First-principles data

With r²SCAN+U, we obtain for CoBaF6 in R-3m a magnetization M of 0.0 Bohr magnetons per atom.
With r²SCAN+rVV10, we obtain for Ba4K2S5 in P2/m a magnetization M of 0.0 Bohr magnetons per atom.
With GGA-PBE, we obtain for rhombohedral FeBiO3 in R3c a magnetization M of 0.0 Bohr magnetons per atom. As measured, FeBiO3 (perovskite) has a saturation moment per atom of 0.01 μB (in a saturating field, 5 K, weak ferromagnetism of canted antiferromagnet, epitaxial film, SQUID magnetometry).
Calculations on Np2P in P-3m1 with GGA-PBE yield a magnetization M of 0.0 Bohr magnetons per atom.